Simulation summary

According to HSE06 ΔSCF on r²SCAN+rVV10 geometries, a surface N atom (bonded to H and 2 Si, and to Ga of the adsorbate; 0.8 Å below the adsorbate-free surface's top heavy atom) beside intact adsorbed GaMe3 on amorphous Si3N4 with 4.3 F and 4.3 NH per nm² (coverage 0.86 per nm²) (remark: its lab check passed, but had no case like this; one small patch, and a learned potential made the glass; the surface is metastable, as it has a lower form) has a N 1s binding energy (referenced to the vacuum level of the adsorbate-free surface, calibrated to one measured line) of 403.30 eV and a binding energy offset of the nitrogen 1s photoemission peak from the substrate's own peak of 0.39 eV.